v2-sregTM gives P_Se in a sheet of HfPtS3Se (x_P = 16.7%) a total magnetization of the cell of 1 μ_B and a largest single-site spin moment (m_max) of 0.299 μ_B.

MS2 gives Se_S (site 4 of 4) in MnSb2S4 (space group P-1) (1 out of 16) (remark: not the ground state) a total magnetization of the cell of 20 μ_B and a largest single-site spin moment (m_max) of 4.360 μ_B.

DFT (r2SCAN) predicts that Sr_Lu in scheelite-type LuVO4 (1 out of 4) (remark: doubtful) has a total magnetization of the cell of 1 μ_B.

DFT (r2SCAN) predicts that a vanadium-for-titanium substitution in TiSi3C4 (space group Amm2) (1 out of 6) has a total magnetization of the cell of 1 μ_B and a largest single-site spin moment (m_max) of 0.764 μ_B.

DFT-PBEsol gives Ti_In (site 1 of 3) in In7Te10 (space group R32) (1 out of 14) a total magnetization of the cell of 1 μ_B and a largest single-site spin moment (m_max) of 0.799 μ_B.

DFT-PBEsol gives Tc_Mn in a sheet of Mn2NiO8 (1 out of 6) a total magnetization of the cell of 6 μ_B and a largest single-site spin moment (m_max) of 1.279 μ_B.

DFT-PBEsol gives neutral Al_As (site 1 of 6) in In2Al5As6Sb (space group Cm) (42-site supercell) (remark: doubtful: the moment doesn't fit the electron count, so bands are partly filled on this k-mesh) a total magnetization of the cell of 1.125 μ_B and a largest single-site spin moment (m_max) of 0.188 μ_B.

HSE12 predicts that neutral V_Pb (site 1 of 2) in PtNiPb2O6 (space group R3) (40-site supercell) (remark: not the ground state) has a total magnetization of the cell of 6.996 μ_B and a largest single-site spin moment (m_max) of 1.765 μ_B.